Ni7B3 (space group P63mc), (10-10) surface by PET-MAD => E_ads(H2, molecular) (MLIP energies and geometries) -0.72 eV
YGe3(010) surface (space group Cmcm, #63) by PET-MAD => E_ads(H2, molecular) (MLIP energies and geometries) -0.09 eV
Mn3MoS6(-213) surface (space group P-1, #2) by PET-MAD => E_ads(H2, molecular) (MLIP energies and geometries) -0.35 eV
ZrPt2Cu(001) surface (space group Pmmn, #59) by PET-MAD => E_ads(H2, molecular) (MLIP energies and geometries) -0.22 eV
HfPd12Pb3 (space group P4/mmm), (001) surface by PET-MAD => E_ads(H2, molecular) (MLIP energies and geometries) -0.17 eV
WRu3Si2(110) surface (space group P4/mmm, #123) by PET-MAD => E_ads(H2, molecular) (MLIP energies and geometries) -0.45 eV
Ti5Se4(110) surface (space group I4/m, #87) by PET-MAD => E_ads(H2, molecular) (MLIP energies and geometries) -0.12 eV
Nb3Cr3C (space group Fd-3m), (111) surface by PET-MAD => E_ads(H2, molecular) (MLIP energies and geometries) -0.32 eV
MoB (space group I41/amd), (112) surface by PET-MAD => E_ads(H2, molecular) (MLIP energies and geometries) -0.40 eV
Ti3P-type Ta3Ge(110) surface by PET-MAD => E_ads(H2, molecular) (MLIP energies and geometries) -0.41 eV
SrPdIn2(110) surface (space group Cmcm, #63) by PET-MAD => E_ads(H2, molecular) (MLIP energies and geometries) -0.15 eV
V2GaN(10-10) surface (space group P6_3/mmc, #194) by PET-MAD => E_ads(H2, molecular) (MLIP energies and geometries) -0.19 eV
Ti2Ta2NbC5 (space group R3m), (10-110) surface by PET-MAD => E_ads(H2, molecular) (MLIP energies and geometries) -0.07 eV